Simulation summary

formula, space group, case, method, remark, ²⁷Al isotropic hyperfine coupling constant [MHz], axial part b of the aluminum-27 hyperfine interaction (A∥ = A_iso + 2b) [MHz]
AlN, -, "defect pair of Al-site Zn and Al-site Hf, charge +1, spin 1/2, about Cs symmetry, nucleus: Al with 4 N at 1.89 to 1.90 Å, 2.89 Å from the atom with the most spin", HSE06, the isotropic part lacks core polarization, 7.00, 0.41
α-Al2O3, -, "defect pair of interstitial O and Al-site Y, charge -1, spin 1/2, about C1 symmetry, nucleus: Al with 6 O at 1.84 to 2.04 Å, 1.9 Å from the atom with the most spin", DD-PBE0 on HSE06 geometries, this charge is never the stable one; the isotropic part lacks core polarization, -12.3, 0.73
c-In2O3, -, "defect pair of O-site N and In-site Al, charge 0, spin 1/2, on the In site with 6 O at a mean 2.18 Å, about C1 symmetry, nucleus: Al with 5 O at 1.96 to 2.02 Å and 1 N at 2.01 Å, part of the defect, 2.01 Å from the atom with the most spin", r2SCAN on HSE06 geometries, the isotropic part lacks core polarization, -26.9, 0.48
α-quartz GeO2, -, "defect pair of Ge-site Al and Ge-site Al, charge -1, spin 1/2, about C1 symmetry, nucleus: Al with 4 O at 1.72 to 1.83 Å, part of the defect, 1.83 Å from the atom with the most spin, mean of 2 alike", PBEsol on HSE06 geometries, the isotropic part lacks core polarization, -24.2, 0.90
h-BN, P63/mmc, "Al on B's site next to Si on B's site, at the measured lattice, charge 0, spin 1/2, about C1 symmetry, nucleus: Al with 4 N at 1.75 to 2.07 Å, part of the defect, 2.78 Å from the atom with the most spin", r2SCAN on HSE06 geometries, the isotropic part lacks core polarization, -3.60, 0.66
Si2N2O, Cmc21, "Al on Si's site next to O on N's site, charge +1, spin 1/2, about C1 symmetry, nucleus: Al with 2 O at 1.67 to 1.85 Å and 2 N at 1.78 to 1.90 Å, part of the defect, 1.9 Å from the atom with the most spin", PBEsol on HSE06 geometries, the isotropic part lacks core polarization, -15.9, 0.40